Calculated properties

formula	symmetry	method	remark	result
NbBiTe5	#6	DFT (LDA)	doubtful	direction-averaged hole mass m<sub>h</sub> (harmonic mean) 0.416 m0
KBiZr<sub>2</sub>O<sub>6</sub>	No. 121	LDA+U	-	volume per atom 13.2 A^3/atom